{"formula": "the reaction AlH(CH3)2* + TaBr5* → AlH(CH3)2Br* + TaBr4* on Al-terminated Al3Ta(110)", "xc": "r²SCAN+rVV10//rev-vdW-DF2", "remark": "this method puts whole depositions too far uphill", "ΔE of reaction with adsorbates at infinite separation [eV]": -0.62}
{"formula": "Ta (elemental tantalum)", "sg": "Im3̄m", "case": "Fe substituting for Ta at the (112) coherent twin boundary, laterally displaced from the ideal structure", "xc": "r²SCAN", "remark": "not checked against measurements", "segregation energy at the site closest to the fault plane (negative = bound) [eV]": 0.088, "minimum segregation energy among sites near the fault, negative if attractive [eV]": -0.023}